DFT (PBEsol) run on C15 TaCo2 (space group #227) finished: density of electronic states g(E) within roughly 0.4 eV on either side of the Fermi level = 1.396 states/eV per atom, electron spin polarization in an energy window around EF = -10.49 %, maximum local spin moment = 0.308 Bohr magnetons
DFT (r2SCAN) run on ZrTiVN3 (space group #149) finished: density of electronic states g(E) within roughly 0.4 eV on either side of the Fermi level = 0.304 states/eV per atom, electron spin polarization in an energy window around EF = 12.53 %, maximum local spin moment = 1.639 Bohr magnetons